{"compound": "intermetallic LiCaIn2", "space_group": "F-43m", "method": "RPBE", "remark": "without LO-TO splitting", "highest zone-center phonon frequency [cm-1]": 246}
{"compound": "intermetallic Ag3Co3Sn2", "space_group": "R-3m", "method": "DFT (PBE)", "net magnetic moment [μB/atom]": 0.4}
{"compound": "H4FeMnO4", "space_group": "P2/m", "method": "HSE06 hybrid DFT", "remark": "not the ground state", "calculated band gap [eV]": 2.5}
{"compound": "La2ZnVO6", "space_group": "P4/mmm", "method": "HSE06 hybrid DFT", "net magnetic moment [μB/atom]": 0.1}
{"compound": "intermetallic FeNi", "space_group": "Pmmn", "method": "DFT (PBEsol)", "net magnetic moment [μB/atom]": 1.6, "experimental value": "Fe0.5Ni0.5 (alloy, Fm-3m): saturation moment per atom = 1.56 μB (single crystal, 300 K, disordered, volume magnetization)"}
{"compound": "molybdenum rhenium telluride (MoReTe4)", "system": "atomically thin sheet", "method": "r2SCAN meta-GGA", "density of states within about 0.2 eV of the Fermi level [states/eV per atom]": 0.328}
{"compound": "chromium tantalum nitride (CrTa3N4)", "space_group": "R-3m", "method": "DFT (PBE)", "calculated band gap [eV]": 0.0}
{"compound": "GeSi2O6", "space_group": "C2", "system": "under biaxial strain of +1.5% in the (010) plane", "method": "DFT (PBE)", "remark": "doubtful", "longest distance from O to its first shell of neighbours [Å]": 1.771}
{"compound": "strontium hafnium niobium oxide (Sr2HfNbO6)", "space_group": "P4/mmm", "method": "DFT-LDA", "density of states within about 0.2 eV of the Fermi level [states/eV per atom]": 0.254}
{"compound": "intermetallic GdZnPb", "space_group": "P63/mmc", "method": "DFT (PBE)", "formation energy [eV/atom]": -0.3}
{"compound": "lanthanum scandium aluminum oxide (La2ScAlO6)", "space_group": "P21/c", "method": "DFT (PBEsol)", "volume [Å³/atom]": 12}
{"compound": "tantalum niobium vanadium oxide (Ta2NbVO10)", "space_group": "Pm", "system": "under biaxial strain of +2% in the (100) plane", "method": "PET-OMat-S (machine-learned potential)", "energy relative to the unstrained cell [meV/atom]": 13.47, "mean in-plane stress, positive in tension [GPa]": 7.617}
{"compound": "gallium(II) telluride (GaTe)", "system": "atomically thin sheet", "method": "r2SCAN meta-GGA", "electron affinity [eV]": 3.4}
{"compound": "Ge2HfN4", "space_group": "Pm", "system": "+4.5% biaxial strain in the (010) plane", "method": "DFT (PBEsol)", "volume [Å³/atom]": 15}
{"compound": "lithium palladium iron fluoride (LiPdFeF6)", "space_group": "P-31c", "method": "r2SCAN meta-GGA", "net magnetic moment [μB/atom]": 0.3}
{"compound": "intermetallic AlCu", "space_group": "P-1", "method": "r²SCAN+D4", "calculated band gap [eV]": 0.0, "experimental value": "AlCu (C2/m): band gap = 0 eV (metallic, no gap)"}
{"compound": "Ca2MgOsO6", "space_group": "Fm-3m", "method": "DFT (PBEsol)", "net magnetic moment [μB/atom]": 0.1}
{"compound": "Zr4Al2CN", "space_group": "P-3m1", "system": "+2.4% biaxial strain in the (0001) plane", "method": "PET-OMAD-S (machine-learned potential)", "volume [Å³/atom]": 17}
{"compound": "HfZrGe2O8", "space_group": "Amm2", "system": "on the lattice of HfZrTi2O8", "method": "r2SCAN meta-GGA", "mean electron effective mass [m_e]": 0.26}
{"compound": "intermetallic Ti6GaAl5", "space_group": "C2/m", "method": "DFT (PBEsol)", "volume [Å³/atom]": 16}
{"compound": "TeSe", "space_group": "P3221", "system": "under biaxial strain of +1.6% in the (0001) plane", "method": "PET-OMat-S+D3(BJ) (machine-learned potential)", "lowest optical phonon at the zone centre (negative if imaginary) [cm⁻¹]": 39.01}
{"compound": "intermetallic Mn2FeCo", "space_group": "P4/mmm", "method": "DFT (PBEsol)", "lattice constant a [Å]": 2.787, "lattice constant c [Å]": 5.593, "density [g/cm³]": 8.586, "mean distance to the nearest neighbour [Å]": 2.411, "shortest distance from Fe to its first shell of neighbours [Å]": 2.406, "longest distance from Fe to its first shell of neighbours [Å]": 2.406}
{"compound": "alpha′-Ag3In", "space_group": "Pm-3m", "system": "+0.5% biaxial strain in the (110) plane", "method": "DFT (PBE)", "density of states within about 0.2 eV of the Fermi level [states/eV per atom]": 0.289, "mean Fermi velocity [10⁵ m/s]": 12.44}
{"compound": "AlN", "system": "sheet", "method": "DFT (PBE)", "calculated smallest direct gap [eV]": 3.612}